DFT results

At the r2SCAN level, AgBi2NbO6 (P21/c) shows an incompressibility of 76 GPa.
According to r2SCAN+rVV10, GaCuBa2 (R3m) has an incompressibility of 15 GPa.
At the r2SCAN level, InAu6Zr (C2/m) shows an incompressibility of 138 GPa.
At the r2SCAN+rVV10 level, Pd4SrSb12 (Im-3) shows an incompressibility of 80 GPa.
According to r2SCAN+U, SrCoC2O6 (P-1) has an incompressibility of 94 GPa.
According to r2SCAN+rVV10, C22H14N2 (P-1) has an incompressibility of 13 GPa.
According to r2SCAN+rVV10, AlIn3As4 (P-43m) has an incompressibility of 64 GPa.
According to r2SCAN, PdNiCaSi2 (I-4m2) has an incompressibility of 115 GPa.